Computed values

According to PBEsol, Sn$_{2}$SiGeO$_{8}$ (space group Immm, No. 71) has a compression modulus of 225 GPa.

At the AM05 level, a (110) slab of SiGe (space group C2/c, No. 15) (9.9-Å-thick slab passivated with hydrogen) shows an ionization potential (IP) of 4.61 eV.

At the PBE+D3(BJ) level, the (10-11) surface of LaCu2 (space group P6/mmm) (13.2 Å film) shows a WF of 3.15 eV.

At the LDA level, a (001) slab of Co$_{2}$Cu$_{3}$ (space group Immm, No. 71) (thickness t = 18.9 Å) shows a computed E$_{g}$ of 0.00 eV.

According to PBEsol, a (11$\bar{2}$0) slab of CoAg (space group P$\bar{6}$m2, No. 187) (thickness t = 6.7 Å) has a net magnetic moment μ of 0.86 μB per atom.

At the PBEsol level, a (11$\bar{2}$0) slab of GdLaO$_{3}$ (space group P3m1, No. 156) (thickness t = 3.8 Å) shows an ionization potential (IP) of 4.25 eV.

According to PBEsol, a neutral Al vacancy (site 1 of 3) in D023 ZrAl3 (space group I4/mmm) (40-atom cell) has a density of states N(E) averaged over approximately E$_{F}$ ± 0.4 eV of 0.328 states/eV per atom.

At the revPBE level, Ru substituting for Co in CoNiSi4 (space group R-3m) (1 in 4) shows a density of states N(E) averaged over approximately E$_{F}$ ± 0.4 eV of 0.260 states/eV per atom.